DFT results

[GGA-PBEsol] Hf₃Co₂NiSi₃ [P3m1, No. 156]: V/N = 16 Å3/atom
[HSE06+D3] CdAs2S4 [R-3m]: V/N = 20 Å3/atom
[SCAN+rVV10] Ag₂AuIn [P4/mmm, No. 123]: V/N = 18 Å3/atom
[GGA-PBEsol] K₂VBr₆ [Fm3̄m, No. 225], AFM stacking of FM (001) layers: V/N = 29 Å3/atom
[optPBE-vdW] Ir₅Cu [P4/mmm, No. 123]: V/N = 14 Å3/atom
[rVV10] ordered GeS₀.₅Se₁.₅ [Cm, No. 8]: V/N = 29 Å3/atom
[GGA-PBEsol] Sr2Pd3ZnGe4 [P-4m2]: V/N = 19 Å3/atom
[PET-OMAD-S (machine-learned potential)] MgCdZnSe₃ [Imm2, No. 44]: V/N = 25 Å3/atom